trigonal CuAuNiSn2 [P3m1] | RPA@r2SCAN (remark: doubtful: it includes the strain energy of another functional's geometry) | formation energy -0.16 eV per atom
Nb4Mo2Si3Ge [Imma] | HSE06 (remark: doubtful: it includes the strain energy of another functional's geometry) | formation energy -0.57 eV per atom
orthorhombic Pb2Zn2SeTe3 [Pmm2] | r2SCAN | formation energy -0.37 eV per atom
orthorhombic NaCuZrS3 [Cmcm] | PBEsol | formation energy -1.26 eV per atom
Ti4MnCu [P4/mmm] | PET-OMat-S (machine-learned potential) | formation energy -0.14 eV per atom
tetragonal ZnLuAlS4 [I-4] | PET-OMAD-S+D3(BJ) (machine-learned potential) | formation energy -1.26 eV per atom
cubic MoCoIrGe [F-43m] | RPA@PBEsol (remark: doubtful: it includes the strain energy of another functional's geometry) | formation energy -0.04 eV per atom
tetragonal IrCoPb2 [P4/mmm] | HSE06 (remark: doubtful: it includes the strain energy of another functional's geometry) | formation energy 0.38 eV per atom
tetragonal HfMn2As2 [I4/mmm] | RPA@r2SCAN | formation energy -0.28 eV per atom
hexagonal Hf3Ti3CoSb2 [P-62m] | r2SCAN | formation energy -0.45 eV per atom
trigonal CaZrTeO6 [P312] | PBEsol | formation energy -2.42 eV per atom
monoclinic Cr2HfTaC2N2 [C2/m] | HSE06 | formation energy -0.74 eV per atom
orthorhombic PbBi3O7 [C222_1] | MACE-MPA-0 (machine-learned potential) | formation energy -1.24 eV per atom
rhombohedral Ga3B4N4P3 [R3m] | MS-B86bl (remark: doubtful: it includes the strain energy of another functional's geometry) | formation energy -0.09 eV per atom
monoclinic In8P3Sb5 [Cm], Cm-ordered, unlike-pair fraction 29% | r2SCAN | formation energy -0.25 eV per atom
tetragonal Fe2Ru4InGa [P4/mmm] | r2SCAN (remark: doubtful: it includes the strain energy of another functional's geometry) | formation energy -0.07 eV per atom